First-principles data

Within r2SCAN, NaCeFe4As4 [P4/mmm] is found to have a ΔHf of -0.49 eV per atom.